r2SCAN, harmonic gives V3PN [No. 63] (element: V) a r2SCAN rms vibrational amplitude of V per Cartesian direction at 298 K of 0.066 Å.